O atom adsorbed on the amorphous Al$_{2}$O$_{3}$ surface at 7.2 OH/nm², coverage 0.90 per nm², reacted: O2H (with OH from the surface, on Al)
functional: HSE06-D3//r2SCAN+rVV10
remark: not checked against measurements; one small patch, and a learned potential made the glass; the surface is metastable, as it has a lower form; other products may be lower
reactive adsorption energy relative to the gas-phase molecule (negative = exothermic): -1.76 eV

O interstitial in an amorphous In-Zn mixed oxide (In:Zn = 5:1 by moles of metal), charge -1, with O bonded to Zn at 1.99 Å, In at 2.17 Å
functional: DFT-r2SCAN
remark: a learned potential made the glass
Bader partial charge on that oxygen: -0.81 e

peroxide O-O bond arising from self-trapping of holes (net charge +2) in amorphous In-Ga-Zn-O with [In]:[Ga]:[Zn] = 2:3:1, on atoms within a few Å of an O site at the top of the valence band, originally bonded to Ga at 1.90 Å, Zn at 1.96 Å, In at 2.09 Å
functional: DD-PBE0
remark: a learned potential made the glass; not checked against measurements, and a related check on crystals missed; one site in one model
trap depth E$_{c}$ − E$_{t}$ (0/2+): 2.29 eV
trap level E$_{t}$ − E$_{v}$ (0/2+): 1.56 eV

adsorbed MoOI$_{2}$ on Mo(111)
functional: rev-vdW-DF2
remark: this method missed its lab check; a bond is so stretched that an adsorbate may be little more than its pieces
binding energy to the surface (negative if bound): -7.35 eV
ΔE$_{f}$ [Mo(s), HI(g), H$_{2}$O(g), H$_{2}$(g) reference]: -6.40 eV